Simulation summary

Within r2SCAN+U, spinel MgFe<sub>2</sub>O<sub>4</sub> (remark: without LO-TO splitting) is found to have a top optical phonon of 660 cm⁻¹.

Within r2SCAN+rVV10, CsBa<sub>2</sub>Br<sub>5</sub> in P2<sub>1</sub>/c (at a temperature of 300 K) is found to have a lattice thermal conductivity (a) of 0.46 W/(m K), a lattice thermal conductivity (b) of 0.52 W/(m K) and a lattice thermal conductivity (c) of 0.44 W/(m K).